Calculated properties

compound	symmetry	measured	theory	bulk modulus [GPa]
MgCdZnO3	P3m1	-	DFT (PBEsol)	161
CuAu-ordered AgInSe2	#115	AgInSe2 (chalcopyrite, I-42d): bulk modulus 42 GPa	DFT (PBE)	45
Ti2Nb2C3N	I4/mmm	-	PET-OMat-S (machine-learned potential)	276
rhombohedral CoPt2NiSi2	#160	-	MACE-MPA-0 (machine-learned potential)	180
monoclinic ordered Ge0.375Sn0.375Si0.25	#8	-	GFN1-xTB (tight binding)	66
orthorhombic NbV2C3	#71	-	PET-MAD-S 1.6 (machine-learned potential)	249
rhombohedral Hg2Zn3S4Se	#160	-	DFT (PBEsol)	66
monoclinic GeCSi10	#8	-	r2SCAN meta-GGA	102